Crystal	Symmetry	Method	First-step silicon uptake by weight of starting material [%]
Th$_{2}$Ta$_{6}$O$_{19}$	P6$_{3}$/mcm	r²SCAN	16.8
ilmenite-type ZnTiO$_{3}$	R-3	r²SCAN	4.4